Calculated properties

Crystal, Space group, Functional, Shear elastic modulus [GPa], E [GPa]
CaCu₃Se₃, R3̄, r2SCAN+rVV10, 23, 61
CaGe2O5, P-1, r²SCAN, 65, 167